Computed values

Formula, System, Theory, Remark, Solute segregation energy to the energetically preferred site from a substitutional site in bulk HfO2 (negative if bound) [eV]
N substituting for O at the (-111) twin boundary in monoclinic HfO2, "charge -1, one solute atom per 1.32 nm²", DD-PBE0, not checked against measurements; no finite-size charge correction; the two grains differ in potential, -0.17